DFT results

Compound; Space group; Method; Remark; Highest optical phonon frequency at Γ [cm-1]
ScSb₃Se₄Te₂; Cm, monoclinic; MACE-MPA-0+D3(BJ) (machine-learned potential); without LO-TO splitting; 219